Computed values

At the PBE level, an ilmenite-type lithium metatantalate(112̄0) slab (7.9 Å thick layer) shows an E_surf of 0.9 J/m2.
According to AM05, a C11b tungsten silicide(101) slab (12.0 Å thick layer) (remark: doubtful: it includes the strain energy of another functional's geometry) has an E_surf of 2.5 J/m2.
According to rev-vdW-DF2, the (010) surface of YIn2N3 (Immm) (4.8 Å film) has an E_surf of 1.0 J/m2.
According to PET-MAD-S 1.6 (machine-learned potential), a Hg₂Zn₃S₄Se(112̄0) slab (#160) (5.9 Å thick layer) has an E_surf of 0.4 J/m2.
According to PET-MAD-S 1.6 (machine-learned potential), an ordered Hf₀.₈Zr₀.₂C(100) slab (#12) (4.7 Å thick layer) has an E_surf of 4.1 J/m2.
At the r²SCAN level, a β-tritin tetranitride(0001) slab (5.2 Å thick layer) shows an E_surf of 1.9 J/m2.
At the PBEsol level, an InGaO₃(0001) slab (#148) (4.7 Å thick layer) shows an E_surf of 1.3 J/m2.
According to BLYP, an ordered CrAs₀.₅Sb₀.₅(112̄0) slab (#187) (5.7 Å thick layer) (remark: doubtful: it includes the strain energy of another functional's geometry) has an E_surf of 0.8 J/m2.
At the PBEsol+D3 level, an orthorhombic barium dichloride(010) slab (#62) (4.7 Å thick layer) (remark: doubtful: it includes the strain energy of another functional's geometry) shows an E_surf of 0.3 J/m2.
At the r²SCAN level, a TaWMo₂(010) slab (#35) (11.4 Å thick layer) shows an E_surf of 3.0 J/m2.
According to r²SCAN+D3(BJ), an ordered In₀.₅Ga₀.₅P(112̄0) slab (#156) (6.0 Å thick layer) has an E_surf of 0.8 J/m2.
According to PET-OMAD-S (machine-learned potential), an ordered Ga₀.₅Al₀.₅N(112̄0) slab (#166) (4.4 Å thick layer) has an E_surf of 2.7 J/m2.